When In₅Sc₄La (space group No. 123) is calculated with r2SCAN meta-GGA, the absorption of a small sphere in water (400 to 700 nm) is 16 μm²/μm³ and the absorption of a small sphere in water (700 to 1350 nm) is 4.6 μm²/μm³.
When Ir₂Y₅O₁₂ (space group No. 12) is calculated with r2SCAN meta-GGA, the mean Bader charge (Y) is 2.25 e, the mean Bader charge (Ir) is 1.90 e and the mean Bader charge (O) is -1.25 e.